Calculated properties

Compound	Symmetry	System	Theory	Remark	Net p spin on the atom (in its PAW sphere) [electrons]
HfO2	Pca21	O_i-O_i pair, charge -1, spin 1/2, about C1 symmetry, nucleus: O with 3 Hf at 2.04 to 2.17 Å, 2.51 Å from the atom with the most spin	HSE06	this charge is never the stable one; the electron may be partly the host's own	0.027
baddeleyite (ZrO2)	-	V_O-Ge_Zr pair, charge -1, spin 1/2, on the O site with 3 Zr at a mean 2.09 Å, about C1 symmetry, nucleus: O with 1 Ge at 1.88 Å and 2 Zr at 2.05 to 2.16 Å, 1.88 Å from the atom with the most spin	HSE06	-	0.021
θ-Al2O3	C2/m	Hf on Al's site next to a vacancy of Al, charge +1, spin 3/2, on the Al site with 4 O at a mean 1.77 Å and the Al site with 4 O at a mean 1.77 Å, about Cs symmetry, nucleus: O with 3 Al at 1.77 to 1.97 Å, 3.81 Å from the atom with the most spin	HSE06	the ground state is unsure	0.184
GaN	-	N_i-Fe_Ga pair, charge 0, spin 2, about Cs symmetry, nucleus: N with 1 N at 1.31 Å, 1 Fe at 1.77 Å and 1 Ga at 1.86 Å, part of the defect, 1.77 Å from the atom with the most spin	HSE06	-	0.089
wurtzite AlN	P63mc	Au on Al's site, charge 0, spin 1, about C1 symmetry, nucleus: N with 3 Al at 1.86 to 1.89 Å and 1 Au at 2.18 Å, 2.18 Å from the atom with the most spin	HSE06	-	0.276